Computed values

rev-vdW-DF2//r2SCAN+rVV10 run on bare rutile SnO2(110), reaction Sn(CF3COO)3* + CF3COOH(g) → Sn(CF3COO)4* + H* (on O) at a top Sn atom (originally bonded to 5 O), 1.29 nm² cell (remark: not checked against measurements; a state may be metastable; crowded by its periodic images; sensitive to the slab's thickness) finished: reaction energy of the ligand's uptake = -0.30 eV
ωB97M-V//r2SCAN+rVV10 run on F-terminated α-Al2O3(0001) (10.2 F/nm²), reaction Al(NMe2)* + F* + Ga(NMe2)3(g) → Al(NMe2)2* + GaF(NMe2)2(g) at a top Al atom (originally bonded to 3 F and 3 O), for a reconstructed variant of the surface, lateral cell area 1.37 nm² (remark: not checked against measurements; the surface has many rebuilt forms, and lower ones may exist) finished: reaction energy of the ligand's uptake = -0.59 eV
r2SCAN+rVV10 run on MnCl2(10-14) surface, reaction Mn(OiPr)* + Cl* + iPrOH(g) → Mn(OiPr)2* + HCl(g) at a top Mn atom (originally bonded to 5 Cl), periodic surface cell, 1.58 nm² in area (remark: not checked against measurements) finished: reaction energy of the ligand's uptake = 0.51 eV
r2SCAN+rVV10 run on Cl-terminated (-111) surface of monoclinic HfO2 with 9.2 Cl atoms per nm², reaction Hf(CF3COO)2* + Cl* + CF3COOH(g) → Hf(CF3COO)3* + HCl(g) at a top Hf atom (originally bonded to 4 O and 3 Cl), periodic surface cell, 1.31 nm² in area (remark: not checked against measurements; includes the strain of a crowded layer; may include a rearrangement of the surface) finished: reaction energy of the ligand's uptake = -0.53 eV
ωB97M-V//r2SCAN+rVV10 run on amorphous AlF3, reaction Al(NH3)* + NH3(g) → Al(NH3)2* at a top Al atom (originally bonded to 5 F), 1.39 nm² cell (remark: not checked against measurements; a state may be metastable; one site of one small amorphous model) finished: reaction energy of the ligand's uptake = -1.06 eV
r2SCAN+rVV10 run on GaF3(01-12) slab at its fivefold-coordinated site, reaction Ga(tfac)* + F* + Htfac(g) → Ga(tfac)2* + HF(g) (tfac = trifluoroacetylacetonate) at a top Ga atom (originally bonded to 5 F), periodic surface cell, 2.01 nm² in area (remark: not checked against measurements; a state may be metastable) finished: reaction energy of the ligand's uptake = 0.52 eV
ωB97M-V//r2SCAN+rVV10 run on GaN(0001), with three Cl for every four top Ga atoms, reaction Ga* + Cl* + H2(g) → GaH* + HCl(g) at a top Ga atom (originally bonded to 3 N and 2 Cl), 1.05 nm² cell (remark: not checked against measurements; the polar slab has an unscreened field) finished: reaction energy of the ligand's uptake = 0.88 eV
rev-vdW-DF2//r2SCAN+rVV10 run on CdF2(111) surface, reaction Cd* + NH3(g) → Cd(NH3)* at a top Cd atom (originally bonded to 7 F), periodic surface cell, 1.50 nm² in area (remark: not checked against measurements) finished: reaction energy of the ligand's uptake = -1.02 eV